With rev-vdW-DF2//r2SCAN+rVV10, we obtain for the reaction O-H* + MoO2Br2 → O-MoO2Br* + HBr on amorphous SiO₂ surface bearing 4.1 OH groups per nm² (1.45 nm² periodic slab model) (remark: r2SCAN+rVV10 missed its lab check on barriers; one patch of a glass that a learned potential made; the slab has a lower form) an activation energy Ea referenced to the adsorbed state of 0.97 eV and a ΔE‡ relative to the separated reactants of 0.15 eV.

With HSE06+D3(BJ)//r2SCAN+rVV10, we obtain for the Co monomer on monolayer WS₂ (prior to any reaction with the substrate) (remark: the same calculation in r2SCAN+rVV10 missed its lab check) an energy released on adsorbing a free atom from vacuum (positive if exothermic) of 1.22 eV.

Calculations on the aqueous cleavage of the Ge-Ge bond of Ge(GeH3)(OH)2-GeH3 (a cluster model of germanium) by HF with H3O⁺ (3 further explicit waters, etchant at 1 mol/L, its parts already together, associative path) with ωB97M-V/SMD//B3LYP-D4 (remark: this method missed its lab check; ωB97M-V's barriers for Ge and SiGe are far above those from measured etch rates) yield a maximum Gibbs energy rise from the reactants or any on- or off-path minimum to a later transition state at 25 °C of 144.9 kJ/mol and a log10 of the per-bond transition state theory rate in s⁻¹ at 25 °C with 1 M preformed etchant complex of -12.6.

With rev-vdW-DF2, we obtain for Ru_3/ML-MoS₂ (ML = monolayer) (lowest-lying isomer found, unreacted with the support) (remark: the same calculation in r2SCAN+rVV10 missed its lab check; rests on an intact structure that is metastable against reacting with the surface) an energy cost of splitting off one atom as an isolated adatom of 1.98 eV.